r²SCAN ΔSCF run on amorphous Ga-Zn oxide (Ga:Zn = 1:5), O atom (of a hydroxyl; neighbours Zn at 1.94 Å (which has 4 O), Zn at 2.02 Å (4 O), Zn at 2.12 Å (4 O); H at 0.975 Å; 0.97 Å from the defect) at an O vacancy holding two H (charge +2; as one H on metal and a hydroxyl; the missing O was bonded to 1 Ga and 3 Zn; nearest metals Ga at 1.7 Å, Zn at 2.1 Å, Zn at 2.1 Å, Zn at 2.3 Å and Zn at 3.4 Å) (remark: a learned potential made the glass; without the cell's charged background, about 0.2 eV higher per unit of positive charge) finished: O 1s chemical shift in binding energy, referenced to the average of all O sites in the defect-free film = 1.81 eV
r²SCAN ΔSCF run on amorphous In-Ga-Zn oxide (In:Ga:Zn = 2:3:1), O atom (neighbours Ga at 1.81 Å (which has 4 O), In at 2.14 Å (5 O), In at 2.17 Å (4 O); 3.38 Å from the defect) at an O vacancy (charge 0; the missing O was bonded to 3 In; nearest metals In at 1.8 Å, In at 2.0 Å, In at 2.5 Å, Zn at 3.4 Å and Ga at 3.5 Å) (remark: not checked against measurements; a learned potential made the glass) finished: O 1s chemical shift in binding energy, referenced to the average of all O sites in the defect-free film = -0.76 eV
PBEsol ΔSCF on HSE06 geometries run on GeO2/Ge(110) stack, O atom (bonded to 2 Ge at 1.74 to 1.77 Å with an angle of 132°; 3.3 Å from the defect's centre; 0.6 Å into the amorphous GeO2 from the interface) at a Ge dangling bond (backed by three Ge) (charge 0; spin moment 1 μB; 0.9 Å into the Ge from the interface) in a stack (remark: atoms' shifts narrowly missed their lab check; one small model of the interface; the mean of any spin-split line) finished: O 1s core-level shift with respect to the mean binding energy in the interior of a-GeO2 without the defect = -1.05 eV
r²SCAN ΔSCF on HSE06 geometries run on HfO2 on Si(001) with an interfacial SiO2 layer, O atom (bonded to 1 Si at 1.69 Å and 2 Hf at 2.08 to 2.31 Å; 2.5 Å from the defect's centre; 0.2 Å into the amorphous SiO2 from the SiO2/HfO2 interface nearest the channel's upper face) at an O vacancy (charge 0; 2.1 Å into the amorphous SiO2 from the SiO2/HfO2 interface nearest the channel's upper face) in a stack (remark: atoms' shifts narrowly missed their lab check; one small model of the interface) finished: E_B(O 1s, with defect) − E_B(O 1s, same atom without defect) = -0.26 eV
PBEsol ΔSCF on r²SCAN+rVV10 geometries run on bare Ir(111), O atom (bonded to H and C, and to Ir of the surface) of intact adsorbed tBuOH, coverage 0.98 per nm² (remark: not checked against measurements) finished: core-level O 1s binding-energy shift (relative to O bonded to H and C in gaseous tBuOH, after adding the adsorbate-free surface's work function) = -0.29 eV
HSE06 ΔSCF on r²SCAN+rVV10 geometries run on bare, unpassivated (10-10) AlN, O atom (bonded to C, and to Al of the surface; O-C 1.21 Å, O-surface Al 1.87 Å; one of 2 alike) of intact adsorbed Mo(CO)6, coverage 1.08 per nm² (remark: not checked against measurements; a bond of the surface opens) finished: core-level O 1s binding-energy shift relative to O bonded to C in gaseous hexacarbonylmolybdenum = -1.81 eV
r²SCAN ΔSCF on HSE06 geometries run on SiO2/Si(111) stack, O atom (bonded to 2 Si at 1.62 to 1.64 Å with an angle of 154°; 1.9 Å from the defect's centre; 1.0 Å into the amorphous SiO2 from the interface) at a Si vacancy (charge 0; 0.9 Å into the Si from the interface) in a stack (remark: atoms' shifts narrowly missed their lab check; one small model of the interface) finished: E_B(O 1s, with defect) − E_B(O 1s, same atom without defect) = 0.13 eV
HSE06 ΔSCF on r²SCAN+rVV10 geometries run on (111) facet of In2O3 in the bixbyite structure, hydroxylated to 3.4 bridging OH per nm², O atom (in C2H6InO3; bonded to 2 O) of the adsorbed product of the step O-InMe2* + O3 → O-InMe(CH2-OOOH)* (earlier: InMe3 binds at O-H and loses Me as CH4), coverage 0.56 per nm² (remark: not checked against measurements; the product may have lower forms; less sure, as electrons probably drifted into a level that the hole pulls down) finished: core-level O 1s binding-energy shift relative to O bonded to 2 O in gaseous O3 = -8.16 eV
HSE06 ΔSCF on r²SCAN geometries run on alpha-Al2O3 (No. 167), Ga–Y complex (GaAl–YAl), charge 0, atom: O with 2 Al at 1.83 to 1.85 Å, 1 Ga at 2.04 Å and 1 Y at 2.28 Å, 2.0 Å from the defect (remark: such values missed their lab check) finished: O 1s core-level shift relative to the perfect crystal = -0.49 eV
LAK ΔSCF on r²SCAN geometries run on amorphous In-Ga-Zn oxide (In:Ga:Zn = 3:1:2), O atom (neighbours Ga at 1.87 Å (which has 4 O), In at 2.10 Å (5 O), In at 2.21 Å (6 O); 2.52 Å from the defect) at an O vacancy with one H 2.8 Å away (charge -1; as H on metal; the missing O was bonded to 2 In, 1 Ga and 1 Zn; the metals nearest to the vacant site are In at 1.5 Å, In at 2.1 Å, Zn at 2.2 Å, Ga at 2.2 Å and Ga at 3.4 Å) (remark: not checked against measurements; a learned potential made the glass; metals trap two of the electrons, and in HSE06 such forms are almost never as stable as charge +1; without the cell's charged background, about 0.2 eV higher per unit of positive charge) finished: O 1s chemical shift in binding energy, referenced to the average of all O sites in the defect-free film = 0.53 eV
PBEsol ΔSCF on r²SCAN+rVV10 geometries run on clean hexagonal La2O3(0001), surface O atom (bonded to H and 3 La; 0.5 Å above the adsorbate-free surface's top heavy atom) beside reacted H2S (split into SH (on La) and H (on O)), coverage 0.83 per nm² (remark: its lab check passed, but had no case like this; the substrate's O line converged slowly; other products may be lower; a little less sure, as it converged slowly) finished: E_B(O 1s) − E_B(substrate O 1s) = 2.64 eV
r²SCAN ΔSCF on r²SCAN+rVV10 geometries run on silanol-terminated SiO2 (α-cristobalite, (101) face) with 4.9 single ≡Si–OH sites per nm², O atom (in C8H19HfN2O2; bonded to C and Hf; one of 2 alike) of the adsorbed product of the step O-Hf(NEtMe)3* + AcOH → O-Hf(NEtMe)2(OAc)* + HNEtMe (earlier: Hf(NEtMe)4 binds at O-H and loses NEtMe as HNEtMe), coverage 0.61 per nm² (remark: not checked against measurements; the product may have lower forms) finished: E_B(O 1s) − E_B(O 1s, O bonded to C in AcOH gas) = -0.54 eV, initial-state contribution to the O 1s core-level shift relative to O bonded to C in gas-phase AcOH = 0.81 eV, screening contribution to the O 1s binding energy shift with respect to O bound to C in gaseous AcOH = -1.35 eV